{"compound": "cubic NaPt3O4", "space_group": "Pm-3n", "method": "r2SCAN", "real part of the relative permittivity at 633 nm": 4.9, "imaginary dielectric function ε_2(633 nm)": 6.3}
{"compound": "Ta2NbMo2", "space_group": "C2/m", "method": "r2SCAN", "real part of the relative permittivity at 633 nm": -1.7, "imaginary dielectric function ε_2(633 nm)": 23}